* GaAs(100)-(2×2), ending in As-S pairs, recoil ejection of As from the surface, kick along the outward normal to the As atom, which has 2 As-Ga and 1 As-S bonds to the surface and is outermost, 1.28 nm² cell at 0 K, one trajectory after a recoil of 6.679 eV: r²SCAN molecular dynamics As rise (t = 286.47 fs) 3.52 Å